VRh5 in Amm2; r²SCAN; density of states within about 0.4 eV of the Fermi level: 1.099 states/eV per atom
Au2AgIn2(010) surface in Pmmn, thickness t = 9.3 Å; PET-OMat-S (machine-learned potential); surface energy: 0.57 J/m²
Sn3PtS4Se4 in Pm, Al at the Sn position (Al_Sn) (next to 3 S and 3 Se), sublattice concentration 1/6; r²SCAN (remark: doubtful: it includes the strain energy of another functional's geometry); substitution energy: -0.38 eV
InAl4PAs4 in Cm, (010) surface, 4.0 Å film; GGA-PBEsol; calculated band gap: 1.85 eV
monoclinic Cu2SiS3 in Cc, vanadium at the Si position, V doping level: 25%; HSE; lattice constant a: 6.370 Å; lattice constant c: 6.353 Å; mean distance from the doped site to its 4 nearest neighbours: 2.246 Å
CdI2-type SiS2 in P-3m1, Fe substituting for Si, 1 in 9; HSE06+D3(BJ); calculated gap between filled and empty levels: 1.425 eV; net spin moment of the cell: 2 μB; largest spin moment on one atom: 2.391 μB
SrCuAs, (11-20) thin film, ~8 Å thick, indexed on the ordered crystal's axes, outermost As replaced by Bi; TM; work function: 3.31 eV
In3Ga2Al3N8 in Cmm2, Ge at the Ga position (Ge_Ga) (site 2 of 2), sublattice concentration 1/4; EV93; calculated widest gap near the Fermi level: 1.197 eV; calculated gap between filled and empty levels: 0.000 eV
Tl2PbHfSe4 in C2/c, neutral Pb vacancy (V_Pb), simulation box of 32 atoms; r²SCAN; calculated widest gap near the Fermi level: 1.003 eV; calculated gap between filled and empty levels: 0.000 eV
MnGa3 in P42/mnm; vdW-DF2 (remark: doubtful: it includes the strain energy of another functional's geometry); energy of formation: 0.10 eV per atom
Ba2Sr2Se3Te in I4/mmm; PET-OMAD-S (machine-learned potential); volume: 34.5 Å³ per atom
Ta8Pt(001) surface in Fmmm, thickness t = 6.8 Å; EAM (force field); surface energy: 2.06 J/m²
CsKS in Pnma; SCAN; energy of formation: -1.28 eV per atom
magnesium boronitride (Mg3BN3) in P6_3/m, neutral B antisite on the N site (B_N), simulation box of 28 atoms; r²SCAN; net spin moment of the cell: 2 μB; largest spin moment on one atom: 0.547 μB
Nb3Ir in Pm-3n, Ta substituting for Nb, 1 in 24; GGA-PBEsol; density of states within about 0.4 eV of the Fermi level: 0.755 states/eV per atom
ordered AlP0.6Sb0.4(100) surface in Imm2, thickness t = 8.1 Å; HSE; surface energy: 0.74 J/m²
Mg2InN in P63/mmc, (11-20) surface, 6.4 Å film; HSE (remark: doubtful: the cells may differ in a second way, such as a distortion that only some of them made, so their differences needn't come from the stated change); work function: 3.62 eV
Ta4AlC3 MAX phase, Ti at the Ta position (Ti_Ta) (6-fold site), Ti doping level: 4.17%; HSE; density of states within about 0.4 eV of the Fermi level: 0.251 states/eV per atom
PtAgCu8Al2 in P1, Li at the Ag position (Li_Ag), sublattice concentration 1/4; r²SCAN; density of states within about 0.4 eV of the Fermi level: 0.267 states/eV per atom
Sr2Au3Ga in Pmm2; HSE; calculated band gap: 0.00 eV
Ca2CdAsBi(110) surface in Cmc2_1, thickness t = 8.6 Å; r²SCAN; electron affinity: 2.52 eV
Ga5ScN6 in C2/m; PET-MAD-S 1.6 (machine-learned potential); bulk modulus: 245 GPa
Ag5InSn in C2/c, Al at the In position (Al_In), sublattice concentration 1/4; r²SCAN; substitution energy: 0.05 eV
NpSeO5 in P2_1/m, two-dimensional crystal, 1L nanosheet; r2SCAN+D3(BJ); ionization potential: 6.69 eV
MgSnP, (10-11) thin film, ~8 Å thick, indexed on the ordered crystal's axes, outermost Sn replaced by Ge; GGA-PBEsol; calculated band gap: 0.00 eV
GeSi3C in R3m, Co at the Si position (Co_Si) (site 3 of 6), sublattice concentration 1/18; r²SCAN; substitution energy: 0.47 eV
K2H6SnO6 in R-3, Ca at the K position (Ca_K), sublattice concentration 1/8; HSE; calculated widest gap near the Fermi level: 5.198 eV; calculated gap between filled and empty levels: 0.000 eV
Al2Te5 in C2/m; rVV10; calculated smallest direct gap: 1.174 eV
CrFe2Pd8(001) surface in C2/m, thickness t = 11.6 Å; GGA-PBEsol (remark: not the ground state); surface energy: 2.03 J/m²
BaSr2Cu in R3m, Hf at the Sr position (Hf_Sr) (site 1 of 2), sublattice concentration 1/14; GGA-PBEsol; substitution energy: 1.46 eV
Zr3MnAl3Si2(10-10) surface in P-62m, thickness t = 5.7 Å; GGA-PBEsol; surface energy: 1.85 J/m²
Hf2SnS6 in P-31m, sheet, 3 layers; rVV10; electron affinity: 6.12 eV